Si grain boundary diffusion along the Σ9 (114)[1-10] symmetric tilt boundary in fcc Rh was studied in RPBE (remark: the same calculation in r2SCAN missed its lab check), where its E_seg relative to the most stable bulk Rh site (negative = bound) equals -0.40 eV.